{"formula": "Cl4Cr3InO4", "case": "2D form, biaxial strain ε_∥ = +1.5%", "xc": "DFT (PBE)", "remark": "doubtful", "electron affinity [eV]": 4.74}